Calculated properties

According to r2SCAN+rVV10, triclinic GdSb17As6S36 (P1) has a formation energy of -0.35 eV/atom.
At the r2SCAN level, orthorhombic Ni9CdInSnN3 (Amm2) shows a formation energy of -0.10 eV/atom.
At the r2SCAN+rVV10 level, monoclinic Lu2Y5Ni2 (C2/c) shows a formation energy of -0.18 eV/atom.
At the r2SCAN level, monoclinic MnFe3As4 (Pm) shows a formation energy of -0.15 eV/atom.
At the r2SCAN+rVV10 level, trigonal AgHf3S6 (P-31m) shows a formation energy of -1.56 eV/atom.
At the r2SCAN+rVV10 level, rhombohedral GaAlTe2 (R3m) shows a formation energy of -0.44 eV/atom.
At the r2SCAN+rVV10 level, monoclinic YBi7S12 (P21/m) shows a formation energy of -0.69 eV/atom.
According to rev-vdW-DF2, monoclinic ZnSb2F8 (C2/m) has a formation energy of -2.37 eV/atom.
According to r2SCAN, tetragonal SrLaCuO4 (I4mm) has a formation energy of -2.50 eV/atom.
At the r2SCAN level, trigonal lanthanum gallium silicate (La3Ga5SiO14) (P3) shows a formation energy of -2.81 eV/atom.
At the r2SCAN+rVV10 level, rhombohedral RbPtGa2 (R-3m) shows a formation energy of -0.43 eV/atom.
At the r2SCAN level, NaSrGaTeO6 (I-4) shows a formation energy of -1.99 eV/atom.
According to r2SCAN, tetragonal AcRu2Ge2 (P4/nmm) has a formation energy of -0.55 eV/atom.
According to r2SCAN, orthorhombic Gd2GaTaO7 (Imma) has a formation energy of -3.21 eV/atom.
According to r2SCAN, triclinic Al2O2(TeO3) (P-1) has a formation energy of -2.39 eV/atom.
At the HSE06+D3 level, tetragonal Ag2ZnGeTe4 (I-4) shows a formation energy of -0.18 eV/atom.